Simulation summary

LaMg2InSn [I4mm] by r²SCAN -> reflectivity for light of wavelength 450 nm 51 %, reflectivity for light of wavelength 550 nm 53 %, reflectivity for light of wavelength 633 nm 53 %, reflectivity for light of wavelength 650 nm 53 %
CaAu2In [Fm-3m] by r²SCAN -> ε_2^inter(0.5 eV) 42, ε_2^inter(0.75 eV) 67, ε_2^inter(1 eV) 71, ε_2^inter(1.25 eV) 38, ε_2^inter(1.5 eV) 17, ε_2^inter(2 eV) 5.9
CsTcF6 [R-3m] by r²SCAN -> volume 19 Å3/atom
Chevrel-phase UMo6S8 by r²SCAN -> uranium site moment 2.40 μ_B, molybdenum site moment -0.04 μ_B
Sr3LaAs3 [P2_13] by r2SCAN+rVV10 -> elastic constant C11 96.9 GPa, elastic constant C12 19.7 GPa, elastic constant C44 23.0 GPa
Sr2CrNpO6 [P-1] by r2SCAN+U -> energy above hull (E_hull) 14 meV/atom, density 6.92 g cm⁻³
RhAg8 [I4/mmm] by r²SCAN -> bulk resistivity times mean free path along the axis where the product is largest 14.1 ×10⁻¹⁶ Ω m²
MnRh2Zn [P4/mmm] by r²SCAN -> mean Bader atomic volume of manganese 10.1 Å³, mean Bader atomic volume of rhodium 16.7 Å³, mean Bader atomic volume of zinc 10.6 Å³
TlAgUS3 [Cmcm] by r2SCAN+rVV10 -> formation energy per atom -1.1 eV atom⁻¹
Mg5Rh4Pt [P4/mmm] by r²SCAN -> volume-normalised absorption cross-section of a small spherical particle in water over 400–700 nm 25 μm²/μm³, volume-normalised absorption cross-section of a small spherical particle in water over 700–1350 nm 5.1 μm²/μm³
LaRu2GeC [Cmcm] by r²SCAN -> Drude plasma frequency 3.29 eV, v_F,rms 3.71 ×10⁵ m/s, ρ_0λ product 18.1 ×10⁻¹⁶ Ω m², minimum plasma frequency 2.54 eV, highest plasma frequency ω_p in any direction 4.00 eV, electrical resistivity times electron mean free path (ρ·λ) for transport along the best axis 12.3 ×10⁻¹⁶ Ω m²
YSc2InO [P4/mmm] by r²SCAN -> ε_2^inter(3 eV) 10, ε_2^inter(5 eV) 6.7
C9H13ClO4 [P21] by r2SCAN+rVV10 -> energy offset between the first and second valence bands 0.00 eV
BaIn6 [Cmcm] by r²SCAN -> barium 5d density of states at the Fermi energy per eV per barium atom 0.28, indium 5s density of states at the Fermi energy per eV per indium atom 0.040, indium 5p density of states at the Fermi energy per eV per indium atom 0.18
V5Co [Cmmm] by r²SCAN -> Drude plasma frequency 5.15 eV, v_F,rms 3.70 ×10⁵ m/s, ρ_0λ product 7.61 ×10⁻¹⁶ Ω m², minimum plasma frequency 4.67 eV, highest plasma frequency ω_p in any direction 5.69 eV, electrical resistivity times electron mean free path (ρ·λ) for transport along the best axis 6.22 ×10⁻¹⁶ Ω m²
TiWAs4 [Cm] by r²SCAN -> ε_2^inter(0.5 eV) 24, ε_2^inter(0.75 eV) 17, ε_2^inter(1 eV) 15, ε_2^inter(1.25 eV) 16, ε_2^inter(1.5 eV) 19, ε_2^inter(2 eV) 23